Computed values

Compound, Symmetry, Case, Functional, Remark, Result, observed
LaAg2Au2In, Imm2, -, vdW-DF, doubtful: it includes the strain energy of another functional's geometry, formation energy from the elements -0.35 eV atom⁻¹, -
NiRuBaGe₂, "I4̄m2, tetragonal", -, SevenNet-0 (machine-learned potential), doubtful: it relaxed to a cell whose proportions differ from the given one's by over 8%, elastic tensor component C44 24.06 GPa; Poisson's ratio (Voigt–Reuss–Hill average) 0.333; aggregate compressional wave velocity V_P 3.557 km/s; transverse acoustic velocity v_T in polycrystalline form 1.781 km/s; Debye temperature Θ_D from the average sound velocity 214.9 K, -
HgZn₂Rb₃Cs₃Te₃, "Imm2, orthorhombic", -, HSE06, -, calculated bandgap 2.41 eV, -
4H-silicon carbide, -, -1% isotropic strain within the (112̄0) plane, PET-OMAD-S (machine-learned potential), -, "directionally averaged lattice thermal conductivity κ_L at room temperature 458.9 W/(m·K); κ_L (⊥ c, 300 K) 497.4 W/(m·K); c-axis phonon thermal conductivity κ_ph at room temperature 381.9 W/(m·K); average lattice thermal conductivity of the isotopically pure crystal at room temperature 518.2 W/(m·K)", "SiC (4H, P63mc): thermal conductivity 4.9 W/(cm K) (very high purity, lightly n-type), thermal conductivity 4.8 W/(cm K) (single crystal, 5e+15 carriers per cm³, in the basal plane, 298 K, n-type, steady-state temperature difference); unstrained SiC (4H, P63mc): thermal conductivity 345 W/(m K) (single crystal, along c, 300 K, semi-insulating)"
BiYO₂F₂, "P4̄m2, tetragonal", -, TM, -, strong optical absorption onset E_onset at 10 μm⁻¹ 3.846 eV; spectral reflectance at 589 nm 15.47 %; RI at 589 nm 2.297; extinction coefficient at 589 nm 0.000; RI at 193 nm 1.789; extinction coefficient at 193 nm 1.476, -
HgPb₂SSe₂, "Imm2, orthorhombic", -, WC, -, N(E) within ~0.2 eV of E_F 0.131 states/eV per atom, -
Al₆CuRu, "Fm3̄m, cubic", -, HSE06, doubtful, N(E) within ~0.2 eV of E_F 0.272 states/eV per atom, -
Cu₃TlS₂, "P3̄m1, trigonal", -, PET-OMAD-S (machine-learned potential), -, VRH shear modulus G 9.72 GPa; modulus of elasticity (Hill average) 25.03 GPa; elastic tensor component C11 53.16 GPa; elastic tensor component C12 21.25 GPa; elastic tensor component C13 20.40 GPa; elastic tensor component C33 14.82 GPa, -
SnGe₁₂Si₃, "P3m1, trigonal", -3% isotropic strain within the (0001) plane, HISS, -, average volume per atom 21.4 Å^3/atom, -
CsAg2YCl6, R-3, -, r2SCANh+SOC, -, calculated direct band gap 4.587 eV, -
SnCdNa₂Te₄, "I4̄, tetragonal", -, AM05+U, -, calculated bandgap 1.18 eV, -
C40 NbSi2, P6422, -, PBEsol, -, N(E) within ~0.2 eV of E_F 0.388 states/eV per atom, -